LAK run on Li6S2HI (C2) finished: computed lowest direct band-gap energy E_dir = 4.457 eV